{"compound": "TlCuF5", "space_group": "C2/c", "method": "a test of r2SCAN+rVV10's magnetic order (no splitting calculated)", "mean altermagnetic splitting in HSE06 [eV]": 0.000}
{"compound": "CuMnGaO₄", "space_group": "C2/c, #15", "method": "a test of r2SCAN's magnetic order (no splitting calculated)", "mean altermagnetic splitting in HSE06 [eV]": 0.000}
{"compound": "iron aluminate (FeAl₂O₄)", "space_group": "I4₁/amd, #141", "method": "a test of r2SCAN+U's magnetic order (no splitting calculated)", "mean altermagnetic splitting in HSE06 [eV]": 0.000}
{"compound": "K₂RuBr₆", "space_group": "P2₁/c, #14", "method": "a test of r2SCAN's magnetic order (no splitting calculated)", "mean altermagnetic splitting in HSE06 [eV]": 0.000}
{"compound": "MnO", "space_group": "P42/mnm", "method": "a test of r2SCAN's magnetic order (no splitting calculated)", "mean altermagnetic splitting in HSE06 [eV]": 0.000}
{"compound": "cobalt hydroxide fluoride (Co(OH)F)", "space_group": "Pmn2₁, #31", "method": "a study of an altermagnet's splitting in HSE06 (with r2SCAN+U+rVV10's k-mesh correction)", "mean altermagnetic splitting in HSE06 [eV]": 0.028}
{"compound": "NiPtO₂(OH)₂", "space_group": "Fdd2, #43", "method": "a study of an altermagnet's splitting in HSE06 (with r2SCAN's k-mesh correction)", "remark": "from a coarse k-mesh", "mean altermagnetic splitting in HSE06 [eV]": 0.044}
{"compound": "Mn₂FeCl₆", "space_group": "P2₁2₁2, #18", "method": "a study of an altermagnet's splitting in HSE06 (with r2SCAN+U+rVV10's k-mesh correction)", "remark": "from a coarse k-mesh", "mean altermagnetic splitting in HSE06 [eV]": 0.095}
{"compound": "Mg₄Ni₃O₈", "space_group": "I4/mmm, #139", "method": "a study of an altermagnet's splitting in HSE06 (with r2SCAN's k-mesh correction)", "remark": "from a coarse k-mesh", "mean altermagnetic splitting in HSE06 [eV]": 0.069}
{"compound": "KOsO₂F₂", "space_group": "I4/mcm, #140", "method": "a test of r2SCAN+rVV10's magnetic order (no splitting calculated)", "mean altermagnetic splitting in HSE06 [eV]": 0.000}
{"compound": "double perovskite Ca₂ScOsO₆", "method": "a study of an altermagnet's splitting in HSE06 (with r2SCAN's k-mesh correction)", "mean altermagnetic splitting in HSE06 [eV]": 0.018}
{"compound": "CsCoBr₃", "space_group": "P6₃/mmc, #194", "method": "a test of r2SCAN+U+rVV10's magnetic order (no splitting calculated)", "mean altermagnetic splitting in HSE06 [eV]": 0.000}